{"formula": "substitutional C on an O site with added H near the amorphous SiO2/amorphous InGaZnO4 interface", "case": "1.2 Å from interface 1 on the amorphous SiO2 side", "xc": "DFT-r2SCAN", "remark": "one site in one model; includes a wider rearrangement of the stack; an unsure charge correction; not checked against measurements", "binding energy (positive if bound) relative to interstitial H 4.1 Å into the amorphous SiO2 (Fermi level at the CBM of amorphous InGaZnO4) [eV]": 0.73}